Pt2Al3 (P-3m1), Hg substituting for Al (6-fold site), 1 in 18 by DFT (PBEsol) → substitution energy 2.14 eV
chalcopyrite silver gallium disulfide (I-42d, #122), substitutional Fe impurity at the Ga site (FeGa), 1 in every 8 substituted by DFT (PBEsol) → substitution energy 1.45 eV
TaW (P4/nmm, #129), substitutional Pb impurity at the Ta site (PbTa), 1 in every 16 substituted by DFT (PBEsol) → substitution energy 2.49 eV
Pt3Al (Pm-3m), In substituting for Pt, 1 in 24 by r2SCAN+SOC (remark: doubtful: it includes the strain energy of another functional's geometry) → substitution energy -0.28 eV
ScNi2B (P3212), Pd substituting for Ni, 1 in 18 by DFT (PBEsol) → substitution energy -0.06 eV
CdZn3Se4 (P-4m2), Sb substituting for Se (next to 4 Zn), 1 in 16 by DFT (PBEsol) → substitution energy 2.30 eV
tetragonal diplatinum silicide, substitutional Li impurity at the Pt site (LiPt), 1 in every 32 substituted by vdW-DF2 (remark: doubtful: it includes the strain energy of another functional's geometry) → substitution energy -0.16 eV
L12 CrPt3 (Pm-3m, #221), substitutional Au impurity at the Pt site (AuPt), 1 in every 24 substituted by r2SCAN meta-GGA → substitution energy 0.57 eV
stannic sulfide (SnS2) (I41/amd, #141), substitutional C impurity at the S site (CS), 1 in every 16 substituted by HSE06 hybrid DFT (remark: doubtful: it includes the strain energy of another functional's geometry) → substitution energy 5.41 eV
Sb4Zr5 (P63/mcm, #193), substitutional Bi impurity at the Sb site (BiSb) (8-fold site), 1 in every 16 substituted by r2SCAN meta-GGA → substitution energy 1.04 eV
copper(I) tetracyanoborate (CuBC4N4) (P-43m, #215), substitutional Zn impurity at the N site (ZnN), 1 in every 16 substituted by r2SCAN meta-GGA → substitution energy 5.19 eV
AsRu5Ta2 (Pbam, #55), substitutional Nb impurity at the Ta site (NbTa), 1 in every 8 substituted by HSE06 hybrid DFT → substitution energy 0.24 eV